crystal, symmetry, case, theory, remark, result
diamond cubic Si, Fd-3m, "N on Si's site next to interstitial Ni, net spin 1 μB at charge 0 and 0 μB at charge -1", DFT (r2SCAN), such values missed their lab check, FWHM at 0 K of the luminescence from electron capture by a centre of charge 0 0.11 eV; emission FWHM at 0 K for hole capture in charge state -1 0.09 eV
α-Al2O3, R-3c, "Pt on Al's site, net spin 1 μB at charge 0 and 2 μB at charge -1", DD-r2SCAN, such values missed their lab check, FWHM at 0 K of the luminescence from electron capture by a centre of charge 0 0.81 eV; emission FWHM at 0 K for hole capture in charge state -1 0.70 eV
wurtzite aluminum nitride, -, "W incorporated on the Al sublattice (WAl), overall spin moment 3 μB when the defect charge is 0, 4 μB when it is -1", DD-r2SCAN, the spin is unsure; such values missed their lab check, FWHM at 0 K of the luminescence from electron capture by a centre of charge 0 0.41 eV; emission FWHM at 0 K for hole capture in charge state -1 0.49 eV
4H-silicon carbide, P63mc, "defect pair of Cl incorporated on the C sublattice and F at an interstitial site (Cl_C–F_i), C_k site, net magnetic moment 0 μB when the charge is +2 and 1 μB when it is +1", hybrid DFT (HSE06), such values missed their lab check, FWHM at 0 K of the luminescence from electron capture by a centre of charge +2 0.27 eV; emission FWHM at 0 K for hole capture in charge state +1 0.45 eV
wurtzite GaN, P63mc, "P on N's site next to interstitial F, net spin 0 μB at charge +3 and 1 μB at charge +2, in a metastable form at charge +3", DD-r2SCAN, it has rearranged away from the named sites; one charge is never the lowest (negative U); such values missed their lab check, FWHM at 0 K of the luminescence from electron capture by a centre of charge +3 0.39 eV
C (carbon), Fd-3m, "Se on a lattice site (SeC), M_tot = 1 μ_B at q = -1, M_tot = 0 μ_B at q = -2, metastable state at q = -1", DD-r2SCAN, such values missed their lab check, emission FWHM at 0 K for hole capture in charge state -2 0.22 eV
HfZrO4 (HZO), Pc, "oxygen divacancy (VO–VO), on the O site with 2 Hf + 1 Zr neighbours at a mean 2.11 Å and the O site with 2 Hf + 2 Zr neighbours at a mean 2.19 Å, net spin 0 μB at charge +2 and 1 μB at charge +1", DFT (r2SCAN), a lower electronic state was found; the host also self-traps holes; such values missed their lab check, emission FWHM at 0 K for hole capture in charge state +1 0.46 eV
rutile (titanium dioxide), -, "Re incorporated on the Ti sublattice (ReTi), M_tot = 1 μ_B at q = +2, M_tot = 2 μ_B at q = +1, metastable state at q = +1", HISS, depends on the cell's size; the host also self-traps holes; such values missed their lab check, emission FWHM at 0 K for hole capture in charge state +1 0.54 eV
tetragonal strontium titanate, -, "Rh incorporated on the Ti sublattice (RhTi), overall spin moment 3 μB when the defect charge is +2, 2 μB when it is +1", hybrid DFT (HSE06), depends on the cell's size; may include a distortion of the host itself; such values missed their lab check, FWHM at 0 K of the luminescence from electron capture by a centre of charge +2 0.51 eV
HfO2 (hafnium oxide), Pca21, "W incorporated on the Hf sublattice (WHf), overall spin moment 0 μB when the defect charge is +2, 1 μB when it is +1", DFT (r2SCAN), such values missed their lab check, FWHM at 0 K of the luminescence from electron capture by a centre of charge +2 0.49 eV; emission FWHM at 0 K for hole capture in charge state +1 0.50 eV